First-principles data

GeSb2Te4 [R3m, #160], nanosheet, layer number N = 1 by DFT-LDA (remark: doubtful) → electron affinity χ 5.05 eV
Ru2Co5Ge2Si2 [P3m1, #156] by LAK → mean density of states in a window of roughly ±0.4 eV centred on EF 0.690 states/eV per atom, spin polarization near the Fermi level -31.07 %, maximum site-projected spin moment 2.125 μ_B
Ta2NbP3 [C2, #5] by DFT (r2SCAN) → mean density of states in a window of roughly ±0.4 eV centred on EF 0.192 states/eV per atom
Ga7AlSbP2As5 [Pm, #6] by GFN1-xTB (tight binding) → volume per atom 23.9 Å^3/atom
Ga3As2Sb [Imm2, #44], Fe dopant on a Ga site (next to 2 As and 2 Sb), doped with 16.7% iron by PBE+U (remark: doubtful: the moment doesn't fit the electron count, so bands are partly filled on this k-mesh) → theoretical electronic gap between occupied and empty levels 0.000 eV
ZrTiN2O [Cc], (010) surface, 10.8 Å film by DFT (PBEsol) (remark: doubtful: it includes the strain energy of another functional's geometry) → surface energy γ 1.48 J m⁻²
InTaS2Se2 [P2_1/c, #14] by PET-OMAD-S (machine-learned potential) → GH 39.98 GPa, polycrystalline Young's modulus (Hill) 102.1 GPa, VRH Poisson's ratio 0.277, polycrystalline longitudinal sound velocity 4.371 km s⁻¹, transverse sound velocity vt of the polycrystalline aggregate 2.429 km s⁻¹, elastic Debye temperature θD 291.2 K
B3 AlAs, neutral As interstitial, 54-atom host supercell, As-rich regime by MACE-MPA-0 (machine-learned potential) → E_f 2.89 eV
Bi2O2Se [I4/mmm, #139], Ti dopant on a Bi site, 1 of 10 replaced by DFT (PBE) (remark: doubtful) → ΔE_sub -2.57 eV
Hf2CO [R-3m, #166] by DFT (PBEsol) → lattice parameter along the a axis 3.229 Å, length of lattice vector c 15.92 Å, mass density 13.35 g cm⁻³, ⟨dNN⟩ 2.258 Å, minimum distance between any two atoms 2.226 Å
rock-salt LaSe [Fm-3m], (110) surface, 8.5 Å film by rev-vdW-DF2 (remark: doubtful: it includes the strain energy of another functional's geometry) → surface energy γ 1.08 J m⁻²
NbWSSe3 [Pmm2, #25], Sb dopant on a Nb site (next to 4 S and 2 Se), 1 of 4 replaced by r²SCAN+rVV10 (remark: doubtful: the cells may differ in a second way, such as a distortion that only some of them made, so their differences needn't come from the stated change) → ΔE_sub 4.92 eV
Si4GeC3 [P-43m], P substituting for Ge, 1 in 4 by DFT (r2SCAN) → ΔE_sub -2.56 eV
BeCdSn2P4 [I-4], (100) surface, 11.3 Å film by DFT (PBE) → valence band maximum below the vacuum level 4.88 eV
BaS2 [C2/c], (010) surface, 9.6 Å film by PBE+D4 → electron affinity χ 2.73 eV
CsYCdTe2Se [Cmcm, #63] by DFT (PBE) → average nearest-neighbor distance around Te (CN = 3) 3.014 Å
chalcopyrite CuGaSe2 (110) surface, thickness t = 7.9 Å by DFT-LDA → electron affinity χ 4.13 eV [experiment: CuGaSe2 (I-42d): electron affinity = 4 eV]
CsNiCl3 [P6_3/mmc, #194], Cu dopant on a Ni site, doped with 25% copper by DFT (PBEsol) → total magnetization of the cell 7 μ_B, maximum site-projected spin moment 1.426 μ_B
Ni2Cu5 [C2/m, #12] by EAM (force field) → volume per atom 11.7 Å^3/atom
MnP-type NiGe (010) surface, thickness t = 5.1 Å by PW91 → work function Φ 4.51 eV
MgZnGe2O6 [R3, #146] by rigid-ion Morse (force field) → C44 60.00 GPa, maximum zone-centre phonon frequency ω_max of the modelled cell 865.0 cm^-1, VRH Poisson's ratio 0.295, polycrystalline longitudinal sound velocity 7.433 km s⁻¹, transverse sound velocity vt of the polycrystalline aggregate 4.005 km s⁻¹, elastic Debye temperature θD 621.4 K
HfTiC2 [R-3m, #166] by DFT (PBE) → mean density of states in a window of roughly ±0.2 eV centred on EF 0.150 states/eV per atom, mean Fermi velocity ⟨vF⟩ 5.789 10⁵ m/s
BaSrC4N4S4 [C2] by DFT (PBEsol) → polycrystalline longitudinal sound velocity 3.642 km s⁻¹, transverse sound velocity vt of the polycrystalline aggregate 1.990 km s⁻¹, elastic Debye temperature θD 244.1 K
O2-LiCoO2 [P63mc], (11-20) surface, 4.2 Å film by DFT (PBEsol) → ⟨dNN⟩ 1.826 Å, geometric slab thickness excluding atomic radii 2.700 Å, minimum distance between any two atoms 1.765 Å
K2GeF6 (10-10) surface [P-3m1, #164], thickness t = 19.5 Å by HSE06@PBE → theoretical band gap 8.34 eV
Fe3Co4Ni5 [Pmm2] by MACE-MPA-0 (machine-learned potential) → bulk modulus B 186 GPa
Au3Cu [P4/mmm, #123], Co dopant on a Cu site, 1 of 8 replaced by DFT-LDA → mean density of states in a window of roughly ±0.4 eV centred on EF 0.380 states/eV per atom, spin polarization near the Fermi level -26.17 %, total magnetization of the cell 1.494 μ_B, maximum site-projected spin moment 1.512 μ_B
Cu3Al2 [C2/m, #12] by EAM (force field) → volume per atom 12.7 Å^3/atom
CuAl4 [C2/m] by MACE-MPA-0 (machine-learned potential) → formation energy per atom -0.03 eV/atom
YNb5VSn6 [Cmm2, #35] by DFT (r2SCAN) → mass density 8.049 g cm⁻³, ⟨dNN⟩ 2.897 Å, lattice parameter along the a axis 5.758 Å, cell length b 9.908 Å, length of lattice vector c 9.521 Å, average nearest-neighbor distance around Nb (CN = 10) 2.906 Å
1T-NbS2 [P-3m1], neutral Nb vacancy, under +1% of biaxial strain in the (0001) plane, 27-atom cell by PBE+D3(BJ) → mean density of states in a window of roughly ±0.4 eV centred on EF 0.388 states/eV per atom
CoNiCu [Imm2], (100) surface, 6.1 Å film by DFT (PBEsol) → mean density of states in a window of roughly ±0.2 eV centred on EF 1.267 states/eV per atom, spin polarization near the Fermi level -75.90 %, maximum site-projected spin moment 1.867 μ_B